Crystal	Symmetry	Case	Theory	Remark	Highest optical phonon frequency at Γ [cm-1]	observed
C	Fd-3m	+4.5% uniaxial strain along [001], other dimensions held	PBEsol	without LO-TO splitting	1257	unstrained C (diamond, Fd-3m): highest zone-centre phonon = 1331 cm⁻¹ (Raman)
WC-type molybdenum monocarbide	-	-	PBE	without LO-TO splitting	592	-
B2 CoAl	Pm-3m	+1.5% uniaxial strain along [111]	PBEsol	without LO-TO splitting	344	-
orthorhombic ytterbium silicide YbSi	Cmcm	+1.6% uniaxial strain along [100], other dimensions held	r²SCAN	without LO-TO splitting	389	-